Simulation summary

DD-RSH-CAM run on zinc-blende aluminum arsenide, Fe at the Al position (Fe_{Al}) (remark: this method missed its lab check on levels) finished: PL band width W(300 K) for electron capture by the 0 state = 0.22 eV
HSE06 hybrid DFT run on α-alumina [R-3c], interstitial Zn (Zn_{i}) (remark: a lower state may be missing; this method missed its lab check) finished: most positive stable charge state = 2 e, lowest value of q among the stable charge states = -2 e